Computed values

| Compound | Symmetry | Case | Functional | Quadrupole coupling eQVzz/h of ⁶⁹Ga [MHz] | Net spin on the atom (in its Voronoi cell) [electrons] |
|---|---|---|---|---|---|
| wurtzite gallium mononitride | P6$_{3}$mc, no. 186 | Cd$_{Ga}$-Mn$_{Ga}$, charge +1, spin 1, about Cs symmetry, nucleus: Ga with 4 N at 1.92 to 2.02 Å, 3.19 Å from the atom with the most spin, mean of 2 alike | DD-PBE0 on HSE06 geometries | 23.4 | 0.009 |
| monoclinic gallia | - | Be$_{Ga}$-Sn$_{Ga}$, charge +1, spin 1/2, on the Ga site with 4 O at a mean 1.84 Å and the Ga site with 6 O at a mean 2.00 Å, about Cs symmetry, nucleus: Ga with 4 O at 1.83 to 1.88 Å, 4.39 Å from the atom with the most spin | DD-PBE0 on HSE06 geometries | 17.9 | 0.000 |